Calculated properties

formula	space group	case	functional	remark	result
Sr5Ge2Sb	Fmmm	neutral Ge vacancy, 32-atom cell, from the pure elements	r2SCAN+SOC	doubtful: it includes the strain energy of another functional's geometry	formation energy 2.63 eV
RhSbO₄	I4₁md, tetragonal	-	PBEsol	-	electronic density of states near the Fermi level (within about 0.4 eV) 0.241 states/eV per atom
Fe2Co2Ni	I4mm	(110) surface, 6.9 Å film	BEEF-vdW	-	WF 4.63 eV
Nb₄SiBi₂	I4/mcm, tetragonal	-	HSE12s	-	calculated band-gap energy 0.00 eV
ZrPtZnIn (110) surface	F-43m, cubic	t_film = 6.9 Å	SevenNet-l3i5 (machine-learned potential)	-	surface formation energy 0.65 J/m^2
Ir₄Ni (100) surface	I4/m, tetragonal	t_film = 11.9 Å	PBEsol	-	electronic density of states near the Fermi level (within about 0.2 eV) 1.257 states/eV per atom
La8Sb5S3	R-3m	-	r²SCAN	-	electronic density of states near the Fermi level (within about 0.4 eV) 0.383 states/eV per atom; VRH shear modulus G 35.94 GPa; Hill-averaged Young's modulus 90.53 GPa; single-crystal elastic constant C11 107.7 GPa; single-crystal elastic constant C12 34.03 GPa; single-crystal elastic constant C13 47.11 GPa
V₈Mo₄Cr (100) surface	C2/m, monoclinic	t_film = 8.5 Å	HSE03	-	electronic density of states near the Fermi level (within about 0.2 eV) 0.731 states/eV per atom
wurtzite-stannite Ag₂HgSnSe₄	-	-	PBEsol0	-	calculated widest band gap in the vicinity of the Fermi level 0.938 eV; calculated E_gap (HOMO-LUMO) 0.938 eV
M'-gadolinium tantalate (010) surface	-	t_film = 16.4 Å	HISS	-	IP 9.19 eV
Mo₅B₂P	Fmmm, orthorhombic	Ga dopant on a B site (GaB), 1 of 8 replaced	PET-OMAD-S (machine-learned potential)	-	energy of substitution 2.28 eV
V₁₂MnAl₃	Pmmm, orthorhombic	neutral vanadium vacancy (Vac_V) (site 2 of 5), 32-site supercell	SG4	-	electronic density of states near the Fermi level (within about 0.4 eV) 1.111 states/eV per atom
HgZn₂SSe₂ (010) surface	Cm, monoclinic	t_film = 8.0 Å	PBEsol	-	surface formation energy 0.32 J/m^2
W₃S₄Te₂	Cm, monoclinic	Bi dopant on a Te site (BiTe) (site 1 of 2), 1 of 6 replaced	r2SCAN+D3(BJ)	-	cell parameter a 13.39 angstrom; lattice parameter b 3.268 angstrom; unit-cell parameter c 10.17 angstrom; doped-site bond distance d_avg, averaged over the 3 nearest neighbours 2.892 angstrom; per-atom volume change ΔV/V_0 0.277 %
CrPd₅P	P4/mmm, tetragonal	neutral interstitial Cr (Crᵢ), 28-site supercell	HISS	-	electronic density of states near the Fermi level (within about 0.4 eV) 0.228 states/eV per atom; spin polarization near the Fermi level 32.42 %; net spin magnetic moment per cell 19.43 Bohr magnetons; largest atomic spin magnetic moment 3.607 Bohr magnetons
ScIn₂N₃	P3m1, trigonal	-	PET-MAD-S 1.6 (machine-learned potential)	-	incompressibility 135 GPa
BeZn₄S₅	I-4m2, tetragonal	-	PBEsol+U	-	average electron effective mass 0.23 mₑ
Ta₂VMo₃	P4/mmm, tetragonal	-	PBEsol	-	electronic density of states near the Fermi level (within about 0.2 eV) 0.677 states/eV per atom
L12 TiCo₃	Pm-3m, cubic	Ge dopant on a Ti site (GeTi), dopant: Ge, 25%	r²SCAN	doubtful	cell parameter a 3.597 angstrom; doped-site bond distance d_avg, averaged over the 12 nearest neighbours 2.528 angstrom; per-atom volume change ΔV/V_0 0.869 %
MoPt5Cu4	P4/mmm	(110) surface, 7.8 Å film	r²SCAN	-	avg. NN distance r_NN 2.603 angstrom; film thickness measured between the outermost atomic centers 5.843 angstrom; smallest interatomic separation 2.580 angstrom
Rh2Ir5Pt	C222	-	MACE-MPA-0 (machine-learned potential)	-	incompressibility 373 GPa
AgP3O8	C2/m	Cu substituting for Ag, 1 in 4	r²SCAN	-	energy of substitution 0.36 eV
Na₂TiO₃ (001) surface	C2/c, monoclinic	t_film = 10.0 Å	LAK	-	electron affinity (EA) 1.62 eV
zircon-type scandium arsenate (110) surface	-	t_film = 9.5 Å	LDA	-	electron affinity (EA) 4.67 eV
CrNbCN (11-20) surface	R3m, rhombohedral	t_film = 7.6 Å	r²SCAN	doubtful	surface formation energy 2.87 J/m^2
Hf₂NbGe₂	P4/mbm, tetragonal	-	mBEEF	-	atomic volume 17.5 Å3/atom
Sr₂CuSi (11-20) surface	R3m, rhombohedral	t_film = 8.3 Å	r²SCAN	-	electronic density of states near the Fermi level (within about 0.2 eV) 0.665 states/eV per atom
Mg₁₂PdIn₃	P4/mmm, tetragonal	-	PET-OMat-S (machine-learned potential)	-	enthalpy of formation -0.14 eV atom⁻¹
Ti₅Pd	Cmmm, orthorhombic	Ta dopant on a Ti site (TaTi) (site 2 of 3), 1 of 20 replaced	PBEsol	-	electronic density of states near the Fermi level (within about 0.4 eV) 1.433 states/eV per atom
Ta₂PdSe₆	C2/m, monoclinic	Cl dopant on a Se site (ClSe) (site 3 of 3), 1 of 30 replaced	optB88-vdW	-	electronic density of states near the Fermi level (within about 0.4 eV) 0.186 states/eV per atom
Li₂BrI (010) surface	Cm, monoclinic	t_film = 4.3 Å	PET-OMat-S+D3(BJ) (machine-learned potential)	-	surface formation energy 0.25 J/m^2
Nb3Ru	Fm-3m	-	r2SCAN+rVV10	-	electronic density of states near the Fermi level (within about 0.4 eV) 0.589 states/eV per atom